Calculated properties

Compound & Space group & Case & Functional & Remark & Result \\
\hline
Si-doped cubic BN (F-43m) with 3.12% of the B sites substituted (2.7×10²¹ cm⁻³) & - & periodic array of neutral dopants, at the undoped r2SCAN lattice, no spin-orbit coupling & LAK on r2SCAN geometries & the same calculation in HSE06 missed its lab check & m*_opt (undoped host, rigid bands, same electron concentration) 0.450 m₀; unscreened plasmon energy of the undoped host at matched electron density in the rigid-band approximation (RBA) 2.85 eV \\
the aqueous reaction CH3C(O)OOH + SiF3(CH2SiH3) → CH3COOH + SiF3(OCH2SiH3) & - & undissociated molecules at 1 mol/L in pure water, no explicit solvent & r2SCAN-D4/SMD//B3LYP-D4 & checked against only a few measurements & reaction free energy at 25 °C -280.8 kJ/mol \\
Ge(111) with one F bonded to every outermost Ge atom & - & etch step (*Ge)GeF3 + HCl(g) → *GeH + GeClF3(g) (HCl breaking the last Ge-Ge back bond; once the site has reacted with 2 F2), 1.25 nm² cell & rev-vdW-DF2//r2SCAN+rVV10 & r2SCAN+rVV10 missed its lab check on barriers; an adsorbed atom starts beneath the surface; other bonds change too & intrinsic barrier from the adsorbed state 1.91 eV; energy of the transition state relative to the isolated reactants 1.70 eV; reverse barrier from the adsorbed products 1.48 eV; E_a,overall (largest rise from any state to a later one, incl. desorption) 1.91 eV \\
hexagonal La2O3 & - & complex of a substitutional Zr impurity at the La site and an O self-interstitial, charge +2, spin 1/2, about C1 symmetry, nucleus: Zr with 6 O at 2.05 to 2.33 Å, part of the defect, 2.33 Å from the atom with the most spin & HSE06 & the isotropic part is numerically unsure by about 3 MHz; the isotropic part lacks core polarization & isotropic component of the ⁹¹Zr hyperfine tensor 8.80 MHz \\
Si–N bond cleavage by F⁻ in the silicon nitride cluster model Si(OH)3-NHSiH3 in aqueous solution & - & 6 further explicit waters, etchant at 1 mol/L, associative path & LC-ωPBE-D3(BJ)/SMD//B3LYP-D4 & this method missed its lab check & Gibbs free energy of the reactant complex relative to the separated reactants at 25 °C 9.6 kJ/mol; Gibbs free energy of the first transition state (Si-F bond formation) relative to the separated reactants at 25 °C 38.7 kJ/mol; relative Gibbs energy of intermediate 1 (adduct, 25 °C, separated reactants = 0) 26.9 kJ/mol; Gibbs free energy of the second transition state (H transfer) relative to the separated reactants at 25 °C 47.9 kJ/mol; ΔG(IM2) relative to isolated reactants (adduct, T = 25 °C) 44.5 kJ/mol; Gibbs free energy of the third intermediate (adduct) relative to the separated reactants at 25 °C 29.5 kJ/mol \\
indium zinc oxide (amorphous, 1 In per 2 Zn) & - & Zn atom (bonded to 4 O at 1.98 to 1.99 Å), defect-free, quenched sample 7 & r2SCAN & such values missed their lab check; a learned potential made the glass; the sign means little, as η is near 1 & zinc-67 quadrupolar coupling C_Q 11.7 MHz; η_Q 0.90 \\
gallium zinc oxide (amorphous, 1 Ga per 5 Zn) & - & Ga atom (neighbours O at 1.76, 1.78 and 1.80 Å; nearest metal Zn at 3.00 Å; 2.09 Å from the defect) at an O vacancy (charge +2; the missing O was bonded to 2 Ga and 1 Zn; nearest metals Ga at 2.1 Å, Zn at 2.6 Å, Zn at 3.0 Å, Ga at 3.3 Å and Zn at 3.4 Å) & HSE06 on r2SCAN geometries & such values missed their lab check; a learned potential made the glass & ⁷¹Ga QCC (C_Q) 67.5 MHz; η_Q 0.28 \\
an extra K atom in amorphous MoN & - & relaxed from the largest voids, mean over sites & PBEsol on r2SCAN geometries & not checked against measurements; a learned potential made the glass; the glass settled further at some sites; an estimate, as the glass settled further at some sites & solution energy with respect to elemental bulk K 1.98 eV \\
cubic MgO & Fm-3m & complex of a substitutional Ti impurity at the Mg site and the H interstitial, charge -1, spin 1, about C3v symmetry, nucleus: O with 5 Mg at 1.95 to 2.25 Å, 1 H at 2.10 Å and 1 Ti at 2.24 Å, 2.24 Å from the atom with the most spin, mean of 3 alike & DD-PBE0 on HSE06 geometries & - & isotropic hyperfine interaction with the oxygen-17 nucleus 0.86 MHz; A_dip(¹⁷O) (A∥ = A_iso + 2A_dip) 1.59 MHz; ¹⁷O nuclear quadrupole coupling e²Qq/h 1.36 MHz; spin density integrated over the atom's Voronoi cell 0.040 electrons \\
gallium zinc oxide (amorphous, 5 Ga per 1 Zn) & - & O atom (neighbours Ga at 1.88 Å (which has 5 O), Zn at 1.91 Å (4 O), Ga at 2.01 Å (5 O)), defect-free, quenched sample 3, 1 eV broadening, energy scale calibrated to ZnO's measured peak & LAK with a full core hole on r2SCAN geometries & not checked against measurements; a learned potential made the glass & X-ray absorption cross-section σ at O K-edge peak 1 of 2 0.84 Mb; σ_peak (O K-edge, 2nd of 2 peaks) 0.91 Mb \\
cubic Cu & Fm-3m & substitutional Zr-S pair (both on Cu sites), 108-site supercell, 3.15 Å apart, on lattice sites 3.57 Å apart, sharing 4 host neighbours & r2SCAN & - & d_min(S-Cu) 2.36 Å; displacement of S from the ideal lattice site 0.40 Å \\
bare tetragonal SrTiO3(001), TiO2-ended & - & ordered monolayer of the alcohol C18H38O (R-OH → RO* + H*, R = octadecyl, H* on a surface anion), 3.3 molecules per nm², 1 per cell & BEEF-vdW on rev-vdW-DF2 geometries & this kind of calculation missed its lab check; such changes were mostly too negative & vacuum level shift ΔE_vac on coating, excluding band bending -0.62 eV \\
reaction of WCl5 with CH3CH2OH to form W(CH3CH2O)Cl4 and HCl in the gas phase & - & - & transition-state theory with Eckart tunneling on ωB97M-V//ωB97X-D3(BJ) & this method missed its lab check on rates; overstated, as the saddle lies below the reactants; strong spin-orbit coupling is left out & log10 per-collision reaction probability (HPL, 100 °C) -3.2; log10 per-collision reaction probability (HPL, 200 °C) -3.7; log10 per-collision reaction probability (HPL, 300 °C) -3.9; log10 per-collision reaction probability (HPL, 400 °C) -4.1 \\
gaseous Ag4(C10H17N2)4 in the saturated vapor over solid Ag4(C10H17N2)4 (C10H17N2 has SMILES CC1(C)CC2CC(C)(C)[N-]C2=N1) & - & molecular crystal, space group Fddd, 2 formula units per primitive cell, an ordered model of a disordered crystal & r2SCAN-D4//rev-vdW-DF2 & the same calculation in rev-vdW-DF2 missed its lab check on differences between like compounds; melting and decomposition are ignored; this method overstates metal-organics' vapor pressures, on average over tenfold & mole fraction at the temperature giving a vapor pressure of 1 Torr 1 \\
an extra Ru atom in amorphous Y2O3 & - & mean over cells' lowest sites & DD-PBE0 on r2SCAN geometries & not checked against measurements; a learned potential made the glass; charge or spin leaves the guest in some cells; an electronic state is unsure & acceptor ionization energy (0/-1) 4.98 eV \\
O vacancy near the interface of SiO2 on polar Al0.25Ga0.75N surfaces & - & 2.7 Å into the amorphous SiO2 from interface 2, the N face, (000-1), of Al0.25Ga0.75N against SiO2, at a site bonded to 2 Si, Fermi level at the VBM of Al0.25Ga0.75N, against O2 molecules & HISS & one site in one model; includes a wider rearrangement of the stack; not converged with the cell's size; not checked against measurements & defect formation energy E_f for q = +2 -1.75 eV \\